DFT results

Compound, Symmetry, System, Functional, Remark, Result
tetragonal MgCd2STe2, "I-4m2, tetragonal", "neutral point defect Te_Cd, supercell size: 30 atoms", DFT (PBE), -, net spin magnetic moment per cell 2 μB; largest atomic spin magnetic moment 0.477 μB
rhombohedral TlBiSe2 (thallium bismuth selenide), "R-3m, rhombohedral", "neutral point defect Bi_Tl, supercell size: 28 atoms", DFT (PBE), doubtful, net spin magnetic moment per cell 0.000 μB
rhombohedral GaAlO3 (gallium aluminum oxide), "R-3, rhombohedral", "point defect Zn_Al, 12.5% Zn-doped", r2SCAN+D3(BJ), -, net spin magnetic moment per cell 1 μB; largest atomic spin magnetic moment 0.143 μB
Ga4Te3Se, P3m1, "neutral Se-on-Ga antisite (site 4 of 4), under +2.25% of biaxial strain in the (0001) plane, 32-atom cell", PBE+D4, -, net spin magnetic moment per cell 0.924 μB; largest atomic spin magnetic moment 0.510 μB
rhombohedral Zn2Ti3O8 (zinc titanium oxide), "R-3m, rhombohedral", "neutral point defect Zn_Ti, supercell size: 26 atoms", DFT (r2SCAN), -, net spin magnetic moment per cell 2 μB; largest atomic spin magnetic moment 0.320 μB
trigonal WMo3S3Se5, "P3m1, trigonal", "point defect As_Se (site 3 of 5), 20% As-doped", DFT (PBEsol), doubtful, net spin magnetic moment per cell 0.425 μB; largest atomic spin magnetic moment 0.168 μB
full-Heusler TaFe2Al, "Fm-3m, cubic", "point defect Co_Fe, substituted fraction x = 1/16", DFT (PBEsol), "doubtful: the moment doesn't fit the electron count, so bands are partly filled on this k-mesh", net spin magnetic moment per cell 0.832 μB; largest atomic spin magnetic moment 0.306 μB
delafossite LaCuO2, "R-3m, rhombohedral", "neutral point defect V_Cu, supercell size: 32 atoms", DFT (PBE), -, net spin magnetic moment per cell 1 μB; largest atomic spin magnetic moment 0.133 μB
hexagonal Ti3Si3N8, "P-6, hexagonal", "point defect Al_Ti, substituted fraction x = 1/6", DFT-LDA, doubtful, net spin magnetic moment per cell 0.000 μB; largest atomic spin magnetic moment 0.000 μB
orthorhombic AlTaO4 (aluminum tantalum oxide), "Cmmm, orthorhombic", "point defect W_Ta, substituted fraction x = 1/4", AM05, -, net spin magnetic moment per cell 0.999 μB; largest atomic spin magnetic moment 0.282 μB
CdZnW2O8, P2, "neutral Li interstitial, 24-atom cell", DFT (PBE), doubtful, net spin magnetic moment per cell 0.479 μB; largest atomic spin magnetic moment 0.129 μB
wurtzite AlN, "P63mc, hexagonal", "neutral point defect V_N, supercell size: 36 atoms", DFT (PBE), -, net spin magnetic moment per cell 0.999 μB; largest atomic spin magnetic moment 0.037 μB
BiSb3Se2Te4, -, "point defect Pb_Sb (site 1 of 3) in a sheet, substituted fraction x = 1/6", DFT (PBEsol), "doubtful: the moment doesn't fit the electron count, so bands are partly filled on this k-mesh", net spin magnetic moment per cell 0.772 μB; largest atomic spin magnetic moment 0.056 μB
triclinic MgGeO3, "P1, triclinic", "neutral point defect V_Mg (6-fold site), supercell size: 30 atoms", revPBE+D3(BJ), -, net spin magnetic moment per cell 2 μB; largest atomic spin magnetic moment 0.872 μB
calcite-type InBO3, "R-3c, rhombohedral", "point defect N_O, 16.7% N-doped", DFT-LDA, -, net spin magnetic moment per cell 1 μB; largest atomic spin magnetic moment 0.420 μB
orthorhombic Sc3InN4 (scandium indium nitride), "Cmmm, orthorhombic", "neutral point defect V_In, supercell size: 32 atoms", DFT (PBE), doubtful, net spin magnetic moment per cell 0.003 μB; largest atomic spin magnetic moment 0.000 μB